Simulation summary

PBEsol+DMFT run on Ta₄CoSi (I422), [110] axis strained uniaxially by -1.6% finished: largest lasting moment of a d shell in the paramagnet = 0.149 μB, largest instantaneous moment of a d shell = 1.466 μB, mass enhancement of the quasiparticles = 1.063
PBEsol+DMFT run on TiRhCuSn (F4̄3m) finished: largest lasting moment of a d shell in the paramagnet = 0.093 μB, largest instantaneous moment of a d shell = 1.614 μB, mass enhancement of the quasiparticles = 1.151
PBEsol+DMFT run on RhIn₂ (Fm3̄m), lattice parameters set to AuIn₂ values finished: largest lasting moment of a d shell in the paramagnet = 0.061 μB, largest instantaneous moment of a d shell = 1.137 μB, mass enhancement of the quasiparticles = 1.077
PBEsol+DMFT run on CoI₃ (R3̄) finished: largest lasting moment of a d shell in the paramagnet = 0.040 μB, largest instantaneous moment of a d shell = 1.293 μB
PBEsol+DMFT run on HfTi₂O (Cmmm) finished: largest lasting moment of a d shell in the paramagnet = 0.089 μB, largest instantaneous moment of a d shell = 1.589 μB, mass enhancement of the quasiparticles = 1.140
PBEsol+DMFT run on CaCrMnP2 (I-4m2) finished: largest lasting moment of a d shell in the paramagnet = 1.553 μB, largest instantaneous moment of a d shell = 2.369 μB, mass enhancement of the quasiparticles = 3.044
PBEsol+DMFT run on RhZr2 (I4/mcm) finished: largest lasting moment of a d shell in the paramagnet = 0.000 μB, largest instantaneous moment of a d shell = 1.227 μB, mass enhancement of the quasiparticles = 1.015
PBEsol+DMFT run on ZrCo₂P₂ (P3̄m1), under 4.5 GPa finished: largest lasting moment of a d shell in the paramagnet = 0.141 μB, largest instantaneous moment of a d shell = 1.374 μB, mass enhancement of the quasiparticles = 1.221